With DFT-PBEsol, we obtain for monoclinic Sr3BaN2FBr (space group P2/m) a mixing enthalpy with respect to R-3m Ba4N2FBr and R-3m Sr4N2FBr of 9.655 meV/atom.